Calculated properties

Crystal  Symmetry  Theory  Electronic density of states near the Fermi level (within about 0.2 eV) [states/eV per atom]
rhombohedral Zr4Ru2NiGa  R-3m  r2SCAN  0.751